Calculated properties

Within HSEsol, a (010) slab of Pb$_3$S$_2$Se [No. 71] (6.0 Å thick layer) is found to have a conduction band minimum below the vacuum level of 2.8 eV. Within PBE, a (110) slab of full-Heusler NbFe$_2$Al [No. 225] (6.3 Å thick layer) (remark: doubtful) is found to have a surface formation energy of 2.6 J/m^2.